Calculated properties

Within HSE, GeSiO4 in Cmmm, orthorhombic is found to have a calculated band gap Eg of 4.74 eV. GeSi3C3Sn in Pmm2, orthorhombic was studied in GGA-PBE, where its calculated band gap Eg equals 0.00 eV.